Computed values

When Y₂AgSi₃ (Fmmm) is calculated with r²SCAN, the absorption of a small sphere in water (400 to 700 nm) is 14 μm²/μm³ and the absorption of a small sphere in water (700 to 1350 nm) is 5.0 μm²/μm³.
When Li₂MnHfS₄ (P2/m) is calculated with r²SCAN, the volume is 17.7 Å³/atom.